{"compound": "Al2Te3 (aluminum telluride)", "space_group": "No. 9", "method": "r2SCAN", "average volume per atom [A^3/atom]": 33}